Computed values

Within r²SCAN+rVV10, C6H4CaN2O5 (space group P2_1/c, monoclinic) is found to have a nearest-neighbour O–H distance of 0.96 angstrom, a nearest-neighbour C–H distance of 1.09 angstrom, a nearest-neighbour C–O distance of 1.24 angstrom, a nearest-neighbour C–N distance of 1.33 angstrom and a nearest-neighbour Ca–O distance of 2.30 angstrom. AgGeS2 (space group Pmn2_1, orthorhombic) was studied in DFT (r2SCAN), where its elastic stiffness constant C44 equals 20.1 GPa, its elastic stiffness constant C55 equals 13.9 GPa and its elastic stiffness constant C66 equals 9.6 GPa. Within DFT (r2SCAN), Zr6IrZn3 (space group P2_1/m, monoclinic) is found to have an average volume of zirconium atoms by Bader partitioning of 17.1 Å^3, an average volume of iridium atoms by Bader partitioning of 27.0 Å^3 and an average volume of zinc atoms by Bader partitioning of 20.6 Å^3. Within r²SCAN+rVV10, C14H8CuF4N4O4 (space group P-1, triclinic) is found to have an elastic stiffness constant C24 of -1.4 GPa, an elastic stiffness constant C25 of 0.0 GPa, an elastic stiffness constant C26 of 14.6 GPa, an elastic stiffness constant C34 of -12.2 GPa, an elastic stiffness constant C35 of 4.0 GPa and an elastic stiffness constant C36 of -7.2 GPa. Within DFT (r2SCAN), Ca2Rh3IrAs4 (space group P-4m2, tetragonal) is found to have an average volume of calcium atoms by Bader partitioning of 13.2 Å^3, an average volume of rhodium atoms by Bader partitioning of 19.2 Å^3, an average volume of iridium atoms by Bader partitioning of 21.6 Å^3 and an average volume of arsenic atoms by Bader partitioning of 18.2 Å^3. Within DFT (r2SCAN), Sr2Ir3O9 (space group I23, cubic) is found to have a principal EFG component Vzz at the Sr site of 11.6 ×10²¹ V/m², an EFG asymmetry parameter η at the Sr site of 0.00, a magnitude of CQ(Sr) of 85.3 MHz and a highest zero-field quadrupole resonance frequency of the Sr nuclei of 14.2 MHz. Within hybrid DFT (HSE06), Ra2NbF8 (space group Cm, monoclinic) is found to have a calculated minimum direct energy gap of 2.35 eV. Within DFT (r2SCAN), BaSn(BO3)2 (space group R-3, rhombohedral) is found to have an electron effective mass in the ab plane of 0.55 m_e and an electron effective mass along [001] of 1.4 m_e.